Simulation summary

Interstitial Ta in monoclinic hafnium oxide (M<sub>tot</sub> = 1 μ_B at q = -2, M<sub>tot</sub> = 0 μ_B at q = -3) was studied in HSE06 (remark: one charge is never the lowest (negative U)), where its mass-weighted displacement ΔQ between the charge states (-2/-3) equals 5.75 amu^½ Å and its largest displacement of an atom between the charge states (-2/-3) equals 0.35 Å. An Os dopant on a Si site in 4H-silicon carbide in P6<sub>3</sub>mc (quasi-cubic Si site, spin moment 2 μB in charge state +2 and 1 μB in charge state +1) was studied in HISS, where its mass-weighted displacement ΔQ between the charge states (+2/+1) equals 0.56 amu^½ Å and its largest displacement of an atom between the charge states (+2/+1) equals 0.04 Å. Within HISS, interstitial Rh in wurtzite gallium nitride in P6<sub>3</sub>mc (net spin moment: 1 μB for charge 0, 0 μB for charge -1, metastable defect configuration for charge 0) is found to have a mass-weighted displacement ΔQ between the charge states (0/-1) of 4.49 amu^½ Å and a largest displacement of an atom between the charge states (0/-1) of 0.35 Å. Within r²SCAN, interstitial C in beta-silicon nitride in P6<sub>3</sub>/m (M<sub>tot</sub> = 2 μ_B at q = 0, M<sub>tot</sub> = 1 μ_B at q = -1) is found to have a mass-weighted displacement ΔQ between the charge states (0/-1) of 2.85 amu^½ Å and a largest displacement of an atom between the charge states (0/-1) of 0.37 Å. Within r²SCAN, a silicon–oxygen divacancy (V<sub>Si</sub>–V<sub>O</sub>) in alpha-quartz silica (net spin moment: 0 μB for charge +2, 1 μB for charge +1, metastable defect configuration for charge +2) (remark: a lower electronic state was found; it has rearranged away from the named sites; one charge is never the lowest (negative U); an unsure charge correction; less sure for a partly filled level; one charge would lose its carrier to a band) is found to have a mass-weighted displacement ΔQ between the charge states (+2/+1) of 19.20 amu^½ Å and a largest displacement of an atom between the charge states (+2/+1) of 1.37 Å. The H–Au complex (H<sub>i</sub>–Au<sub>Si</sub>) in diamond cubic silicon (M<sub>tot</sub> = 1 μ_B at q = -1, M<sub>tot</sub> = 0 μ_B at q = -2) was studied in HISS, where its mass-weighted displacement ΔQ between the charge states (-1/-2) equals 2.41 amu^½ Å and its largest displacement of an atom between the charge states (-1/-2) equals 0.36 Å. Within HISS, a Pt dopant on a Ga site in monoclinic InGaZnO<sub>4</sub> (IGZO) in P2/m (no cation disorder, net spin moment per supercell 0 μB in charge state +1 and 1 μB in charge state 0) is found to have a mass-weighted displacement ΔQ between the charge states (+1/0) of 2.30 amu^½ Å and a largest displacement of an atom between the charge states (+1/0) of 0.24 Å. Within DD-r2SCAN, the Ge self-interstitial in zinc-blende Si<sub>0.5</sub>Ge<sub>0.5</sub> in F-43m (ordered alloy, total magnetic moment 1 μB for q = +1 and 0 μB for q = 0, metastable configuration for q = +1) (remark: one charge is never the lowest (negative U); the same atoms are lower as another defect) is found to have a mass-weighted displacement ΔQ between the charge states (+1/0) of 5.39 amu^½ Å and a largest displacement of an atom between the charge states (+1/0) of 0.69 Å.